Computed values

- A15 Nb3Ge in No. 223: PBE+D3 cell length a 5.099 angstrom; vs experimental value: a = 5.142 Å (A15, CVD, unirradiated, about 76 at% Nb, X-ray diffraction)